First-principles data

Crystal	Space group	Case	Functional	Remark	Result	experiment
orthorhombic In	Cmcm	-	r2SCAN+rVV10	-	mean surface energy of the equilibrium shape 0.56 J/m²; share of the equilibrium shape on its main form of face 28 %; flatness of the equilibrium shape 1.01; elongation of the equilibrium shape 1.12; sphericity of the equilibrium shape 0.95; formation energy of a 5 nm particle 0.109 eV per atom	In (I4/mmm): mean surface energy = 0.63 J/m² (generally measured just below melting point)
monoclinic NbVAl₂Si₂	C2	-	r²SCAN	-	volume 15 Å³ per atom	-
triclinic GdIn₁₀GaGe₆Te₃₆	P1	-	r2SCAN+rVV10	-	density 5.25 g/cm³; energy above competing phases 137 meV/atom; cohesive energy 2.94 eV/atom	-
In2TeS	R3m	-	r²SCAN	-	bulk modulus 19 GPa	-
RbY2Ti2TaO10	P21/c	-	r²SCAN	-	shear modulus 46 GPa; Young's modulus 118 GPa	-
trigonal Zr₁₅C₁₃O₄	P3̄m1	-	r²SCAN	-	energy of formation -1.4 eV per atom	-
Hf5Cd2B8	P-3m1	-	r²SCAN	-	mean surface energy of the equilibrium shape 1.74 J/m²; share of the equilibrium shape on its main form of face 54 %; flatness of the equilibrium shape 2.6; elongation of the equilibrium shape 1; sphericity of the equilibrium shape 0.80; formation energy of a 5 nm particle -0.665 eV per atom	-
trigonal MgZnSeS	P3m1	-	r²SCAN	-	energy of formation -1.2 eV per atom	-
PbBi6O8(SO4)3	P-1	-	r²SCAN	-	density 7.95 g/cm³; energy above competing phases 25 meV/atom; cohesive energy 4.14 eV/atom	-
cubic Ag₅Ta₄O₁₂ (311)	F4̄3m	-	r²SCAN	perhaps lowered by a distortion	surface energy 0.8 J/m²	-
tetragonal Ba₂WMoO₈	I4̄	-	r²SCAN	-	mean surface energy of the equilibrium shape 0.52 J/m²; share of the equilibrium shape on its main form of face 52 %; flatness of the equilibrium shape 1.21; elongation of the equilibrium shape 1; sphericity of the equilibrium shape 0.92; formation energy of a 5 nm particle -2.748 eV per atom	-
rhombohedral ZnHfO₃	R3̄	-	a learned potential, on a structure that the potential relaxed and DFT didn't	-	volume by a learned potential, on a structure that it relaxed and DFT didn't 11.49 Å³ per atom; formation energy by a learned potential, on a structure that it relaxed and DFT didn't -2.954 eV per atom; energy above rivals by a learned potential, on a structure that it relaxed and DFT didn't 111 meV per atom	-
cubic SrTiO3	Pm-3m	(100) surface	r²SCAN	-	surface energy 1.4 J/m²	-
cubic LiBiSe₂	Fd3̄m	-	G0W0 with spin-orbit coupling	-	computed band gap 1.6 eV	-
Li7BiTe2	Immm	neutral Te vacancy	r2SCAN+rVV10	-	change of the net moment by a vacancy 0.00 μB	-
tetragonal Ca₅Ga₆V₄O₂₄	I4₁22	-	HSE06	-	computed least direct gap 4.59 eV; density 4.27 g/cm³; energy above competing phases 28 meV/atom	-
rhombohedral ZnInGaO₄	R3m	-	r²SCAN	-	volume 12 Å³ per atom	-
rhombohedral BiTaMo₂O₁₁	R3	-	r2SCAN+rVV10	-	density 5.48 g/cm³; cohesive energy 5.60 eV/atom	-
rhombohedral NaInS₂	R3̄m	-	evGW0 from r2SCAN	-	least direct gap by evGW0 3.79 eV	-
hexagonal Mo₃B₂S₉	P6̄2m	-	r2SCAN+rVV10	-	energy of formation -0.8 eV per atom	-
CaCl2-type PtO₂	-	-	r²SCAN	-	volume 11 Å³ per atom	-
monoclinic La₃InHf₅Se₃S₁₀	C2/m	-	r²SCAN	-	bulk modulus 50 GPa	-
cubic Bi₃Sb₅O₁₂	I4̄3m	-	r2SCAN+rVV10	-	shear modulus 35 GPa; Young's modulus 88 GPa	-
monoclinic BiMoO₄Cl (001)	C2/m	-	r2SCAN+rVV10	-	semilocal ionisation energy 8.21 eV; semilocal electron affinity 6.72 eV	-